Computed values

[optB88-vdW//rev-vdW-DF2] CH₂NH₂ on Al-terminated Al₃Ti(110) (remark: the same calculation in rev-vdW-DF2 missed its lab check): formation energy (against CH4(g), NH3(g) and H2(g)) = 0.47 eV
[hybrid DFT (HSE06)] alpha-quartz SiO2 (space group P3221), interstitial Fe, in its lowest form at each charge (remark: the supercell may bias an open shell's anisotropy; not checked against measurements): lowest principal value of the elastic dipole (positive if it expands the crystal) (charge +2, Fermi level at the valence band top) = -2.3 eV, middle principal value of the elastic dipole (positive if it expands the crystal) (charge +2, Fermi level at the valence band top) = -0.9 eV, highest principal value of the elastic dipole (positive if it expands the crystal) (charge +2, Fermi level at the valence band top) = 4.1 eV
[r2SCAN+rVV10] clean (0001) surface of ruthenium, reaction iPrOH → C3H7O* + H* (by C-H scission; iPrOH = isopropanol), 1.01 nm² supercell: Bader charge of the reacting Ru atom at the transition state = 0.07 e, Bader charge of the reacting C atom at the transition state = -0.16 e, Bader charge of the reacting H atom at the transition state = -0.03 e
[rev-vdW-DF2] loss of one H atom from adsorbed AlH₂(CH₂CHCH₂) to the Al/Ni-terminated NiAl(110) surface, leaving AlH(CH₂CHCH₂)* and H*: Al-H distance in the transition state (breaking bond) = 2.41 Å, magnitude of the transition state's imaginary frequency (rigid slab) = 260 cm-1, net Bader charge on the adsorbate in the transition state = 0.17 e, zero-point correction to the forward barrier = -0.07 eV
[r2SCAN+rVV10] w-GaN:Lu with Lu at 33.3% of cation sites, (0001) film, +3% biaxial strain, one Ga₃₂Lu₁₆N₄₈ SQS, single-domain: clamped-ion piezoelectric constant e33 = -0.61 C/m², internal-strain part of the piezoelectric constant e33 = 3.13 C/m², clamped-ion elastic constant C33 = 330 GPa
[scalar-relativistic r2SCAN] single gas-phase pair of neutral Mg and I atoms, μ < 0 if I is δ−, lowest-energy electronic solution found: dipole moment (1.8 Å apart) = -0.18 D, dipole moment (2 Å apart) = -0.79 D, dipole moment (2.2 Å apart) = -1.54 D, dipole moment (2.4 Å apart) = -2.41 D
[LAK] H_O in the TaC(001)/m-HfO₂(001)/TaC(001) stack, 1.9 Å from the outermost electrode layer at interface 1, site with 2 Hf + 1 Ta nearest neighbours, areal density 7.5×10¹³ cm⁻² (remark: one site in one model; includes another atom's leaving its site): number of Bader electrons that the electrode gains from the defect = 0.45, Bader charge of the H atom = -0.65 e
[rev-vdW-DF2//r2SCAN+rVV10] α-AlF₃(11-20) slab, reaction Al* + 3 F* + Sn(acac)2(g) → Al vacancy + AlF2(acac)(g) + SnF(acac)(g) at a top Al atom (originally bonded to 5 F), 1.39 nm² surface cell (remark: r2SCAN+rVV10 missed its lab check on which materials etch): overall reaction energy per atom removed = 2.22 eV
[PBE0-D3(BJ)//ωB97X-D3(BJ)] the gas-phase dissociation HfOF2 → HfOF + F (remark: not checked against measurements): bond dissociation energy at 0 K = 6.15 eV
[HSE06-D3//r2SCAN+rVV10] O₃(ads) on freestanding ML-MoS₂, molecular adsorbate, areal density 0.72 nm⁻² (remark: not checked against measurements; at best metastable, as a reacted form is lower in r2SCAN+rVV10): adsorption energy (negative if bound) = -0.18 eV
[ωB97M-V//ωB97X-D3(BJ)] the gas-phase dissociative electron attachment e⁻ + SiH3Cl → SiH2Cl⁻ + H (remark: not checked against measurements): thermochemical threshold energy at 0 K = 1.98 eV
[LAK] O vacancy in W(110)/a-SiO₂/W(110) with Δn_O = +1.8 nm⁻², in amorphous SiO₂, 5.7 Å from the outermost electrode layer at interface 1, site with 2 Si nearest neighbours, areal density 8.8×10¹³ cm⁻² (remark: one site in one model; not checked against measurements): formation energy at the electrode's Fermi level (against O2 molecules) = 5.26 eV, scavenging energy to move this site's O into the electrode (negative if favourable) (between the electrode's inner atoms) = 5.97 eV, energy to move this site's O to the nearer interface (negative if favourable) = 1.14 eV
[ωB97X-D3(BJ)] gas-phase reaction Ru(EtCp)(dmpd) + Si(OH)4 → Ru(OSi(OH)3)(EtCp) + Hdmpd, second reactant: a molecular model of a silanol, in a model with no Si-H; surface modeled: silica; Hdmpd: 2,4-dimethyl-1,3-pentadiene, dmpd: 2,4-dimethylpentadienyl: Ru-C distance (reacting bond in the first reactant) = 2.13 Å, Ru-C Mayer bond order (reacting bond in the first reactant) = 2.96, Hirshfeld charge on the Ru in the first reactant = 0.34 e, H-O distance (reacting bond in the second reactant) = 0.96 Å, H-O Mayer bond order (reacting bond in the second reactant) = 0.94
[LAK on r2SCAN geometries] amorphous In-Ga-Zn-O (In:Ga:Zn = 1:2:1), In atom (bonded to 6 O; 3.78 Å from the defect) at an O vacancy holding one H (charge +1; as H on metal; the missing O was bonded to 1 In, 2 Ga and 1 Zn; nearest metals Ga at 1.8 Å, In at 2.0 Å, Ga at 2.5 Å, Zn at 2.6 Å and Ga at 3.7 Å) (remark: such values missed their lab check, which had only other elements; a learned potential made the glass): quadrupole coupling C_Q of ¹¹⁵In = -409 MHz
[HSE06-D3(BJ)//r2SCAN+rVV10] non-crystalline HfO₂ with 6.7 surface OH groups per square nanometer, reaction SiMe3(NEt2) → SiMe3* + NEt2* (SiMe3(NEt2) = (diethylamino)trimethylsilane), 1.19 nm² supercell (remark: r2SCAN+rVV10 missed its lab check on barriers; one patch of a glass that a learned potential made): activation barrier (from the adsorbed state) = 1.61 eV, transition-state energy (relative to the separated reactants) = 0.37 eV
[r2SCAN with HSE06 band edges] diamond-cubic Ge, interstitial Zn atom (remark: an unsure finite-size correction; a lower state may be missing; spin-orbit coupling matters here, and is left out; this method missed its lab check): transition level above valence band (+1/0) = 0.37 eV, transition level below conduction band (+1/0) = 0.39 eV
[r2SCAN with HSE06 band edges + a hydrogenic model with r2SCAN's band mass] zinc-blende GaAs (space group F-43m, no. 216), interstitial Mg atom, at the chemical-potential limit giving the lowest formation energy, Δμ(Mg) = -0.72 eV (elemental reference) (remark: a lower state may be missing; not checked against measurements): formation energy with Fermi level at valence band top (charge +1) = 1.96 eV, formation energy with Fermi level at valence band top (charge 0) = 3.31 eV
[rev-vdW-DF2] CHCHCHCO* → CCHCHCO* + H* on Rh(111) (remark: this method missed its lab check): activation barrier from the adsorbed reactant = 0.29 eV
[LAK on r2SCAN geometries] amorphous Ga-Zn oxide (Ga:Zn = 1:5), Zn atom (neighbours O at 1.97, 1.98, 1.99 and 2.00 Å; nearest metal Zn at 2.74 Å; 4.61 Å from the defect) at an O vacancy (charge +1; the missing O was bonded to 1 Ga and 2 Zn; nearest metals Ga at 1.8 Å, Zn at 1.9 Å, Zn at 2.0 Å, Zn at 3.2 Å and Ga at 3.2 Å) (remark: not checked against measurements; a learned potential made the glass; the isotropic part lacks core polarization; this form is never the stable one in HSE06): isotropic ⁶⁷Zn hyperfine coupling = 10.1 MHz, principal ⁶⁷Zn hyperfine value (smallest in size) = 9.1 MHz, principal ⁶⁷Zn hyperfine value (middle in size) = 9.3 MHz, principal ⁶⁷Zn hyperfine value (largest in size) = 12.0 MHz
[r2SCAN with HSE06 band edges] GaAl₇N₈ (space group Cm, no. 8), interstitial Ta atom, alloy with an ordered atomic arrangement (remark: a lower state may be missing; spin-orbit coupling matters here, and is left out; less sure for a partly filled d or f shell; an unsure finite-size correction; the host's gap may be too narrow): transition level above valence band (+3/+1) = 2.97 eV, transition level below conduction band (+3/+1) = 2.26 eV
[PBE0-D3(BJ)//ωB97X-D3(BJ)] the gas-phase dissociative electron attachment e⁻ + PCl2(NCO) → PCl2⁻ + NCO (remark: not checked against measurements): thermochemical threshold energy at 0 K = 2.05 eV
[RPBE ΔSCF on r2SCAN+rVV10 geometries] pristine molybdenum (110) substrate, C atom (in CO; bonded to O, and to 3 Mo of the surface) of reacted COS (split into CO (on Mo) and S (on Mo)), adsorption density 0.89 nm⁻² (remark: its lab check passed, but had no case like this; other products may be lower): core-level C 1s binding energy (from the Fermi level, calibrated to one measured line) = 284.70 eV
[ωB97X-D3(BJ)] gaseous TaF3Cl2⁻, doublet, anion of: dichlorotrifluorotantalum: Hirshfeld charge on the Ta atom = 0.58 e, least positive Hirshfeld charge on one F atom = -0.28 e, most positive Hirshfeld charge on one F atom = -0.26 e, Hirshfeld charge on each Cl atom = -0.38 e, Hirshfeld spin population on the Ta atom = 0.80, lowest Hirshfeld spin population on one F atom = 0.00
[ωB97M-V//ωB97X-D3(BJ)] dissociative ionization of gaseous RuH(PF₃) by electron impact to give RuH + PF₃⁺ + 2 e⁻ (remark: not checked against measurements): thermochemical threshold energy at 0 K = 13.33 eV